| Compound | Symmetry | System | Functional | Remark | Result |
|---|---|---|---|---|---|
| gas-phase reaction Ge(SiH₃)₃⁻ → Ge(SiH₃)₂ + SiH₃⁻ | - | - | ωB97M-V//ωB97X-D3(BJ) | not checked against measurements | ΔE of dissociation at 0 K 3.41 eV |
| gas-phase reaction La(NHtBu)3 → La(NHtBu)2 + NHtBu | - | - | a collision-limit estimate on ωB97M-V//PBE0-D3(BJ) | not checked against measurements | log10 of the upper limit to the high-pressure-limit rate constant (s⁻¹) at 200 °C -20.9; log10 of the upper limit to the high-pressure-limit rate constant (s⁻¹) at 300 °C -13.5; log10 of the upper limit to the high-pressure-limit rate constant (s⁻¹) at 400 °C -8.4 |
| clean AlAs(110) | - | reaction InCl(g) → InCl* (adsorption of a growth species), 1.36 nm² cell | r2SCAN+rVV10 | its k-points omit Γ, so the gap may be too wide | highest occupied level of the slab (before adsorption, relative to vacuum) -5.81 eV; lowest unoccupied level of the slab (before adsorption, relative to vacuum) -3.96 eV; highest occupied level of the slab (with the molecule adsorbed, relative to vacuum) -5.60 eV; lowest unoccupied level of the slab (with the molecule adsorbed, relative to vacuum) -3.79 eV |
| isolated Au adatom on H-passivated Si(111) with one H per top-layer Si atom | - | - | r2SCAN+rVV10 | this method missed its lab check on barriers; it has partly or wholly broken a bond of the surface | lowest-barrier direction's hop activation energy 0.551 eV |
| paratellurite (TeO₂) | - | Ge incorporated on the Te sublattice, best-case growth conditions for incorporation, μ_Ge = -2.4 eV and μ_Te = 0 eV with the elemental standard states as zero | r2SCAN with HSE06 band edges | not checked against measurements | ΔEf(q = 0) with the Fermi energy at the VBM 1.75 eV; ΔEf(q = -1) with the Fermi energy at the VBM 4.50 eV; ΔEf(q = -2) with the Fermi energy at the VBM 6.95 eV; E_form (EF at midgap) 1.75 eV |
| elementary step CHCC(C)CHCHC* + * → CCHCHC(C)CC* + H* on Ir(211) | - | - | harmonic transition-state theory on RPBE//rev-vdW-DF2 | - | decadic logarithm of the forward rate coefficient in s⁻¹ at 200 °C 4.2; decadic logarithm of the forward rate coefficient in s⁻¹ at 300 °C 5.9; decadic logarithm of the forward rate coefficient in s⁻¹ at 400 °C 7.1; log10 of the backward rate constant in site⁻¹ s⁻¹ at 300 °C and unit coverages 5.8 |
| amorphous In-Ga-Zn oxide (In:Ga:Zn = 4:1:1) | - | In atom (bonded to 5 O at 2.04 to 2.33 Å), defect-free, quenched sample 4 | LAK on r2SCAN geometries | such values missed their lab check, which had only other elements; a learned potential made the glass | QCC C_Q for In-115 -309 MHz |
| gaseous Nb(OEt)3 | - | name: triethoxoniobium | B2GP-PLYP-D3(BJ)//ωB97X-D3(BJ) | - | ΔE_elec(triplet − singlet) 0.36 eV |
| alpha-Al2O3 | R-3c | interstitial Co, in its lowest form at each charge | DFT-HSE06 | not checked against measurements | relaxation volume (charge state +3, electron reservoir at the VBM) 12.6 Å³; relaxation volume of the defect with charge +3, electron chemical potential at the CBM 37.2 Å³; strain derivative of the defect formation energy, dE_f/dε, for biaxial tension in the (001) plane, q = +3, EF at the VBM 103 meV/%; dE^f/dε under [100] uniaxial tension, charge state +3, EF = EV 36 meV/% |
| amorphous SiO₂ with 4.1 OH/nm² | - | band of the scissor of SiH2 bonded to I and O (one mode per cell) at the reacting site after the step O-H* + SiH2I2 → O-SiH2I* + HI, A_cell = 1.5 nm² | rev-vdW-DF2 | not checked against measurements; one small patch, and a learned potential made the glass; the product may have lower forms | infrared band strength per cell for out-of-plane polarisation 27 km/mol |
| isolated Ru adatom on the bare TaC(100) surface | - | without surface reaction | RPBE | the same calculation in r2SCAN+rVV10 missed its lab check | −E_ads, relative to the free atom (positive for stable adsorption) 4.22 eV |
| Al(CH₃)Cl adspecies on the Al termination of Al₃Ta(110) | - | - | r2SCAN+rVV10//rev-vdW-DF2 | the same calculation in rev-vdW-DF2 missed its lab check | formation energy referenced to solid Al and gas-phase CH₄, HCl and H₂ -1.51 eV |
| interstitial H at the metastable form of the coincidence interface of tetragonal MoSi2(110) with O-terminated α-quartz SiO2(0001) | - | optimal segregation site, A = 1.59 nm² per solute, coincidence lattice of 9:7 surface meshes, azimuthal rotation 19°, SiO₂ strained by 4.4% and 4% | DFT-r2SCAN | an idealized interface, with no sites tried inside the SiO2; the partner has distorted; the clean interface may be only metastable; the host has moments that may be an artifact | minimum H-Si distance from the solute 1.69 Å; minimum H-Mo distance from the solute 1.84 Å; net Bader charge of the H solute -0.60 e; Voronoi atomic volume of segregated H 14.0 Å³ |
| breaking of the Ge-O bond in a cluster model of GeO₂, Ge(OH)F₂-OGe(OH)₃, on reaction with HF₂⁻ in the aqueous phase | - | 3 added explicit waters, c(etchant) = 1 mol/L, along the associative path | PBE0-D3(BJ)/SMD//B3LYP-D4 | this method missed its lab check | Int3 adduct free energy vs. free reactants (25 °C) -38.3 kJ/mol; ΔG(TS4) vs. separated reactants (Ge–O cleavage, 25 °C) -20.4 kJ/mol; product-complex free energy at 25 °C, referenced to the free reactants -47.9 kJ/mol |
| the reaction CH* → C* + H* on Si-terminated C49-TiSi2(021) (axes a < c < b) | - | - | RPBE//rev-vdW-DF2 | not checked against measurements | ΔE of reaction with adsorbates at infinite separation 0.30 eV |
| isolated neutral Tc–Tl diatomic system | - | unrestricted formalism, lowest electronic state obtained | scalar-relativistic r2SCAN | - | 2M_S at R = 1.5 Å 2; 2M_S at R = 1.6 Å 2; 2M_S at R = 1.8 Å 4; 2M_S at R = 2 Å 4 |
| gas-phase oxidative addition Ru(C2H5)Cp(CO) + SiH4 → RuH(C2H5)(SiH3)Cp(CO) | - | - | r2SCAN-D4//ωB97X-D3(BJ) | the same calculation in ωB97M-V missed its lab check on transition metals' reaction enthalpies; the bond is only partly broken in the product | molar reaction enthalpy ΔrH at T = 298 K -97.3 kJ/mol |
| loss of CF₃ from As(CF₃)₃ to give As(CF₃)₂ in the gas phase | - | - | ωB97M-V//ωB97X-D3(BJ) | not checked against measurements | dissociation energy at 0 K 2.67 eV |
| amorphous In-Zn oxide (In:Zn = 1:5) | - | Zn atom (neighbours O at 2.01, 2.02, 2.04, 2.10 and 2.21 Å; nearest metal Zn at 2.89 Å; 2.58 Å from the defect) at interstitial H (charge 0; as H on metal; nearest metals Zn at 1.7 Å, Zn at 2.2 Å, Zn at 2.6 Å, In at 2.6 Å and Zn at 2.6 Å) | HSE06 on r2SCAN geometries | a learned potential made the glass; the isotropic part lacks core polarization; this form is never the stable one in HSE06 | isotropic ⁶⁷Zn hyperfine coupling constant -7.0 MHz; principal ⁶⁷Zn hyperfine coupling constant of smallest magnitude -6.7 MHz; zinc-67 principal hyperfine parameter A of intermediate magnitude -7.1 MHz; largest-magnitude ⁶⁷Zn A-tensor principal component -7.2 MHz |
| Ni2Si | Pnma | - | RPBE on rescaled r2SCAN geometries | - | Fermi-level density of states D(EF) of the bulk crystal 0.561 states/(eV atom) |
| pristine Ru(0001) | - | reaction HfCp(NMe2)3 → Hf(C5H5)(NMe2)2* + NMe2* (HfCp(NMe2)3 = (cyclopentadienyl)tris(dimethylamido)hafnium) at a full inhibitor layer of methanethiol (bound by MeSH → CH3S* + ½ H2; 6.3 per nm²), less one molecule per cell,, A = 1.57 nm², P = 10 Pa | transition-state theory on rev-vdW-DF2//r2SCAN+rVV10 | not checked against measurements; the inhibitors move aside, over an unknown barrier; the product can fall back, so it assumes a further step that takes 1 s; with estimated vibrations | log10 of the net rate per site in s⁻¹ at 150 °C, ignoring competing reactions -38.4; log10 of the net rate per site in s⁻¹ at 250 °C, ignoring competing reactions -35.0; log10 of the net rate per site in s⁻¹ at 350 °C, ignoring competing reactions -32.6 |
| the gas-phase dissociative electron attachment e⁻ + Hf(NH2)2(NMe2) → Hf(NH2)2⁻ + NMe2 | - | - | ωB97M-V//ωB97X-D3(BJ) | not checked against measurements | thermodynamic threshold energy at 0 K 3.66 eV |
| wurtzite GaN | P63mc | interstitial W, net spin 2 μB at charge +2 and 1 μB at charge +1, in a metastable form at charge +2 | HISS | such values missed their lab check | vertical optical emission energy, conduction band to defect, charge +2 before capture 0.57 eV; vertical optical transition energy for electron ionization at q = +1 2.80 eV; photon energy of vertical emission on hole capture at charge +1, if radiative 1.26 eV; E_opt (vertical), hole photoionization to the valence band from charge +2 3.48 eV |
| a-InGaZnO₄ | - | Ga atom (bonded to 4 O; 3.63 Å from the defect) at an O vacancy holding one H (charge -1; as H on metal; the missing O was bonded to 1 In and 2 Ga; nearest metals Ga at 1.5 Å, Zn at 1.6 Å, Zn at 2.3 Å, Ga at 2.5 Å and Ga at 3.0 Å) | LAK on r2SCAN geometries | such values missed their lab check; a learned potential made the glass; metals trap two of the electrons, and in HSE06 such forms are almost never as stable as charge +1 | ⁷¹Ga quadrupole coupling constant (C_Q) 16.1 MHz |
| AlH(CH₃)₂Cl + Ti(CH₃)Cl₂ → Ti(CH₃)₂Cl₂ + AlH(CH₃)Cl reaction with all species adsorbed on Al-terminated Al₃Ti(110) | - | - | harmonic transition-state theory on optB88-vdW//rev-vdW-DF2 | the same calculation in rev-vdW-DF2 missed its lab check on barriers | log10(kf/s⁻¹) at 200 °C, per site at unit coverages 6.7; log10(kf/s⁻¹) at 300 °C, per site at unit coverages 7.7; log10(kf/s⁻¹) at 400 °C, per site at unit coverages 8.4; log10 of the backward rate constant in site⁻¹ s⁻¹ at 300 °C and unit coverages 5.0 |
| amorphous HfO₂ with 6.7 OH/nm² | - | MoO2Cl2 adsorbed on a full inhibitor layer of acetylacetone (enol) (bound by Hacac + OH* → C5H7O2* + H2O; 3.3 per nm²), less one molecule per cell,, slab cell with a surface area of 1.19 nm² | optB88-vdW//r2SCAN+rVV10 | not checked against measurements; includes a rearrangement of the surface; one patch of a glass that a learned potential made | E_ads of the molecule (negative = bound) -1.26 eV |
| V_O near the Si₂N₂O/Si(001) interface | - | site in the amorphous Si₂N₂O film, 2.3 Å off interface 2, CN = 2 (Si) | DFT-HSE06 | one site in one model; shallow levels aren't counted | Fermi-level-independent charge state within the band gap of Si 0.00 e |
| gaseous GeMeI2⁺ | - | cation of: diiodo(methyl)germanium | ωB97M-V//ωB97X-D3(BJ) | - | 2S+1 (ground state) 1 |
| gas-phase dissociative electron attachment e⁻ + Y(EtCp) → Y + EtCp⁻ | - | - | r2SCAN-D4//ωB97X-D3(BJ) | not checked against measurements; a ground state's spin is unsure; an atom's spin-orbit lowering may be too small | thermodynamic threshold energy at 0 K 2.05 eV |
| a-InGaZnO (In:Ga:Zn = 1:3:2) | - | Zn atom (bonded to 4 O; 3.50 Å from the defect) (the higher in coupling of 2 such) at an O vacancy holding one H (charge -1; as H on metal; the missing O was bonded to 3 Ga; nearest metals Ga at 1.4 Å, In at 2.1 Å, Zn at 2.4 Å, Ga at 3.3 Å and Ga at 3.4 Å) | LAK on r2SCAN geometries | such values missed their lab check; a learned potential made the glass; metals trap two of the electrons, and in HSE06 such forms are almost never as stable as charge +1; the sign means little, as η is near 1 | C_Q (e²qQ/h) of ⁶⁷Zn 30.0 MHz |
| KNbO₃(001) thin-film capacitor (polar tetragonal P4mm phase) with TiC(001) electrodes at zero bias (short circuit) | - | 17 cation planes thick, ending in NbO2, rock-salt TiC strained to fit the film, abrupt single-domain model | RPBE on r2SCAN+rVV10 geometries | the same calculation in HSE06 missed its lab check; the electrode is strained by up to 8.1%; sensitive to the k-mesh; carriers spilled into the film in r2SCAN+rVV10, so barriers and fields reflect a pinned band edge, not the interface | EC − EF at the interface that the polarisation points away from -0.13 eV; Φn (P pointing toward the interface) -0.45 eV; p-type Schottky barrier with polarisation pointing away from the interface 1.77 eV; hole Schottky barrier height with polarization pointing toward the interface 2.09 eV |
| decomposition of chemisorbed or physisorbed Co(C₂H₅)Cl to surface-bound Co(C₂H₄)Cl and H on Al/Co-terminated CoAl(110) | - | - | RPBE//rev-vdW-DF2 | this method puts whole depositions too far uphill; the program warned about an electronic state | ΔE of reaction with adsorbates at infinite separation 0.05 eV |